Calculated properties

| crystal | symmetry | method | remark | ΔH_mix relative to YPtAg (Cmcm) and ScPtAg (Cmcm) [meV/atom] |
|---|---|---|---|---|
| YSc3Pt4Ag4 | Cm | BEEF-vdW | doubtful: it includes the strain energy of another functional's geometry | 11.57 |